Formula  Case  Functional  Remark  Result
GaN (P63mc) with B on 2.78% of the Ga sites (1.2×10²¹ cm⁻³)  periodic array of neutral dopants, at the undoped r2SCAN lattice, no spin-orbit coupling  DFT (r2SCAN)  not checked against measurements  rms electron–defect scattering matrix element of the dopant multiplied by supercell volume Ω, for q = 0.61 Å⁻¹ at 1.21 eV from the conduction band edge 40 eV Å³
bulk InSb (F-43m) in which 1.56% of the indium sites are occupied by silicon (impurity density 2.3×10²⁰ cm⁻³)  periodically repeated neutral impurity, at the pure host's r2SCAN+rVV10 lattice constants, SOC not included  TASK on r2SCAN geometries  not checked against measurements  rms electron–defect scattering matrix element of the dopant multiplied by supercell volume Ω, for q = 0.83 Å⁻¹ at 0.75 eV from the conduction band edge 320 eV Å³
cubic SrTiO3 (Pm-3m) doped with Ta on 12.5% of the Ti sites (2.1×10²¹ cm⁻³)  neutral dopants arranged periodically, fixed undoped r2SCAN cell, without spin-orbit interaction  DFT (r2SCAN)  not checked against measurements; forms that distort the whole host were lower  rms electron–defect scattering matrix element of the dopant multiplied by supercell volume Ω, for q = 0.80 Å⁻¹ at 0.09 eV from the conduction band edge 10 eV Å³
V-doped ZnO (P63mc, 6.25% of Zn sites substituted, 2.6×10²¹ cm⁻³)  neutral dopants arranged periodically, fixed undoped r2SCAN cell, without spin-orbit interaction  TASK on r2SCAN geometries  not checked against measurements; dopant states pin the Fermi level, so the carrier count is an estimate  rms electron–defect scattering matrix element of the dopant multiplied by supercell volume Ω, for q = 0.60 Å⁻¹ at 1.05 eV from the conduction band edge 36 eV Å³
Hf-substituted rutile GeO2 (P42/mnm) ([Hf] = 7.5×10²⁰ cm⁻³, 2.08% of Ge sites)  neutral dopants arranged periodically, fixed undoped r2SCAN cell, without spin-orbit interaction  TASK on r2SCAN geometries  not checked against measurements  rms electron–defect scattering matrix element of the dopant multiplied by supercell volume Ω, for q = 0.62 Å⁻¹ at 1.07 eV from the conduction band edge 16 eV Å³
bulk InSb (F-43m) in which 3.12% of the antimony sites are occupied by tellurium (impurity density 4.5×10²⁰ cm⁻³)  periodically repeated neutral impurity, at the pure host's r2SCAN+rVV10 lattice constants, SOC not included  LAK on r2SCAN geometries  not checked against measurements  rms electron–defect scattering matrix element of the dopant multiplied by supercell volume Ω, for q = 0.83 Å⁻¹ at 0.74 eV from the conduction band edge 63 eV Å³
In2O3 (Ia-3) with Cl on 1.04% of the O sites (4.8×10²⁰ cm⁻³)  periodic array of neutral dopants, at the undoped r2SCAN lattice, no spin-orbit coupling  LAK on r2SCAN geometries  not checked against measurements  rms electron–defect scattering matrix element of the dopant multiplied by supercell volume Ω, for q = 0.54 Å⁻¹ at 0.99 eV from the conduction band edge 15 eV Å³
R3m-phase InGaZnO4 doped on the Ga site at P/(P + Ga) = 11.1 at.% (1.4×10²¹ P atoms/cm³)  crystal with separate Ga and Zn layers, neutral dopants in a periodic supercell, undoped r2SCAN lattice parameters, Cs site symmetry, without SOC  HSE06 on r2SCAN geometries  not checked against measurements; another form is close in energy, and other methods may prefer it  rms electron–defect scattering matrix element of the dopant multiplied by supercell volume Ω, for q = 0.73 Å⁻¹ at 1.51 eV from the conduction band edge 12 eV Å³
antimony-doped Zn2SnO4 (P4122) (Sb on 6.25% of Sn sites, 7.7 × 10²⁰ Sb atoms per cm³)  neutral dopants arranged periodically, fixed undoped r2SCAN cell, without spin-orbit interaction  TASK on r2SCAN geometries  not checked against measurements  rms electron–defect scattering matrix element of the dopant multiplied by supercell volume Ω, for q = 0.63 Å⁻¹ at 1.11 eV from the conduction band edge 120 eV Å³
2H-WSe2 (P63/mmc) with O on 2.08% of the Se sites (6.7×10²⁰ cm⁻³)  bulk layered crystal, periodic array of neutral dopants, at the undoped r2SCAN+rVV10 lattice, no spin-orbit coupling  HSE06 on r2SCAN+rVV10 geometries  not checked against measurements  rms electron–defect scattering matrix element of the dopant multiplied by supercell volume Ω, for q = 0.64 Å⁻¹ at 0.01 eV from the conduction band edge 27 eV Å³
ZnSe (space group F-43m) doped with Al to 1.4×10²¹ cm⁻³ (6.25% substitution of Zn)  neutral dopants arranged periodically, fixed undoped r2SCAN cell, without spin-orbit interaction  LAK on r2SCAN geometries  not checked against measurements  rms electron–defect scattering matrix element of the dopant multiplied by supercell volume Ω, for q = 1.11 Å⁻¹ at 1.25 eV from the conduction band edge 13 eV Å³
bulk GaAs (F-43m) in which 3.12% of the gallium sites are occupied by thallium (impurity density 6.9×10²⁰ cm⁻³)  neutral dopants arranged periodically, fixed undoped r2SCAN cell, without spin-orbit interaction  LAK on r2SCAN geometries  not checked against measurements  rms electron–defect scattering matrix element of the dopant multiplied by supercell volume Ω, for q = 0.96 Å⁻¹ at 0.42 eV from the conduction band edge 7 eV Å³
GaN (P63mc) with B on 1.39% of the Ga sites (6.1×10²⁰ cm⁻³)  periodic array of neutral dopants, at the undoped r2SCAN lattice, no spin-orbit coupling  TASK on r2SCAN geometries  not checked against measurements  rms electron–defect scattering matrix element of the dopant multiplied by supercell volume Ω, for q = 0.40 Å⁻¹ at 0.65 eV from the conduction band edge 34 eV Å³
AlP (space group F-43m) doped with S to 1.5×10²¹ cm⁻³ (6.25% substitution of P)  neutral dopants arranged periodically, fixed undoped r2SCAN cell, without spin-orbit interaction  LAK on r2SCAN geometries  not checked against measurements  rms electron–defect scattering matrix element of the dopant multiplied by supercell volume Ω, for q = 1.15 Å⁻¹ at 0.00 eV from the conduction band edge 43 eV Å³
MgZnO2:Ge (Pmc2₁, No. 26) with Ge substituting for 3.12% of the Mg (6.6×10²⁰ cm⁻³)  non-SOC calculation, ordered alloy host at its undoped r2SCAN lattice constants, periodic neutral impurity array  DFT (r2SCAN)  not checked against measurements  rms electron–defect scattering matrix element of the dopant multiplied by supercell volume Ω, for q = 0.56 Å⁻¹ at 0.78 eV from the conduction band edge 220 eV Å³
Zn2SnO4 (P4122) with Ge on 12.5% of the Sn sites (1.5×10²¹ cm⁻³)  periodic array of neutral dopants, at the undoped r2SCAN lattice, no spin-orbit coupling  LAK on r2SCAN geometries  not checked against measurements  rms electron–defect scattering matrix element of the dopant multiplied by supercell volume Ω, for q = 0.81 Å⁻¹ at 1.69 eV from the conduction band edge 11 eV Å³
anatase TiO2 (I41/amd) with Sb on 1.56% of the Ti sites (4.6×10²⁰ cm⁻³)  periodic array of neutral dopants, at the undoped r2SCAN lattice, no spin-orbit coupling  LAK on r2SCAN geometries  not checked against measurements  rms electron–defect scattering matrix element of the dopant multiplied by supercell volume Ω, for q = 0.66 Å⁻¹ at 0.12 eV from the conduction band edge 36 eV Å³
bulk SiGe (F-43m) in which 1.56% of the silicon sites are occupied by oxygen (impurity density 3.7×10²⁰ cm⁻³)  alloy with chemical order, periodic uncharged dopants, r2SCAN-optimized lattice of the undoped material, site-symmetry group 3m, spin-orbit effects ignored  LAK on r2SCAN geometries  not checked against measurements; another form is close in energy, and other methods may prefer it  rms electron–defect scattering matrix element of the dopant multiplied by supercell volume Ω, for q = 0.57 Å⁻¹ at 0.04 eV from the conduction band edge 46 eV Å³
bulk InAs (F-43m) in which 3.12% of the arsenic sites are occupied by phosphorus (impurity density 5.6×10²⁰ cm⁻³)  periodically repeated neutral impurity, at the pure host's r2SCAN+rVV10 lattice constants, SOC not included  LAK on r2SCAN geometries  not checked against measurements  rms electron–defect scattering matrix element of the dopant multiplied by supercell volume Ω, for q = 0.90 Å⁻¹ at 1.27 eV from the conduction band edge 18 eV Å³
InGaZnO4 (R3m) doped with yttrium to 7.7×10²⁰ atoms/cm³ (6.25% of the indium sites)  crystalline, separate Ga and Zn layers, periodic dopants (q = 0), undoped r2SCAN cell, w/o SOC  LAK on r2SCAN geometries  not checked against measurements  rms electron–defect scattering matrix element of the dopant multiplied by supercell volume Ω, for q = 0.60 Å⁻¹ at 1.09 eV from the conduction band edge 38 eV Å³
Y-doped GaN (P63mc, 6.25% of Ga sites substituted, 2.7×10²¹ cm⁻³)  neutral dopants arranged periodically, fixed undoped r2SCAN cell, without spin-orbit interaction  TASK on r2SCAN geometries  not checked against measurements  rms electron–defect scattering matrix element of the dopant multiplied by supercell volume Ω, for q = 0.61 Å⁻¹ at 1.21 eV from the conduction band edge 42 eV Å³
GaSb (F-43m) with S on 3.12% of the Sb sites (5.5×10²⁰ cm⁻³)  periodic array of neutral dopants, at the undoped r2SCAN+rVV10 lattice, no spin-orbit coupling  DFT (r2SCAN)  not checked against measurements  rms electron–defect scattering matrix element of the dopant multiplied by supercell volume Ω, for q = 0.89 Å⁻¹ at 0.14 eV from the conduction band edge 200 eV Å³